{"compound": "amorphous InGaZnO4 of low density (5.53 g/cm³)", "system": "O atom (bonded to 1 In and 2 Ga; 2.95 Å from the defect) at interstitial H (charge -1; as H on metal; nearest metals Ga at 1.6 Å, Zn at 1.7 Å, Ga at 3.1 Å, Ga at 3.1 Å and Ga at 3.1 Å)", "method": "LAK on r²SCAN geometries", "remark": "such values missed their lab check; a learned potential made the glass; usually not the lowest form at this charge", "quadrupole coupling C_Q of ¹⁷O [MHz]": 5.48}